DFT results

PBE gives trigonal Mg3SSeTe in P3m1, no. 156 (ε_[11-20] = -0.5%, uniaxial) a mean transverse strain of 0.160 %.
PBEsol predicts that Sc$_{3}$YIn$_{2}$Ga$_{3}$N$_{9}$ in P31m (-1% axial strain in the [1$\bar{1}$00] direction) has a mean transverse strain of 0.307 %.
PBE predicts that LaYAl$_{2}$O$_{6}$ in R32 (-0.8% axial strain in the [0001] direction) has a mean transverse strain of 0.138 %.
LDA gives Pb$_{3}$S$_{2}$Te in I4/mmm (-1.5% axial strain in the [001] direction) a mean transverse strain of 0.100 %.
PBE+D3(BJ) predicts that HfSSe in P3m1 (-0.75% uniaxial strain along [1-100]) has a mean transverse strain of 0.131 %.
r2SCAN predicts that Ba$_{3}$MgNb$_{2}$O$_{9}$ in P$\bar{3}$m1 (-1.2% axial strain in the [0001] direction) has a mean transverse strain of 0.260 %.
r2SCAN predicts that Ba3BPO7 in P63mc (+1.5% uniaxial strain along [0001]) has a mean transverse strain of -0.323 %.
PBEsol predicts that KYAg10 in P6/mmm (+0.8% uniaxial strain along [1-100]) has a mean transverse strain of -0.265 %.
PBEsol predicts that CuAu-ordered Ga2PAs in P-4m2 (-0.5% uniaxial strain along [001]) has a mean transverse strain of 0.152 %.
PBEsol predicts that NaLi$_{2}$H$_{3}$ in P$\bar{3}$m1 (+2% axial strain in the [11$\bar{2}$0] direction) has a mean transverse strain of -0.252 %.
r2SCAN gives HfTiNbN$_{3}$ in P$\bar{3}$m1 (+3% axial strain in the [0001] direction) a mean transverse strain of -1.002 %.
PBE predicts that ordered In$_{0.375}$Ga$_{0.25}$Al$_{0.375}$N in P3m1 (+2.4% axial strain in the [11$\bar{2}$0] direction) has a mean transverse strain of -0.620 %.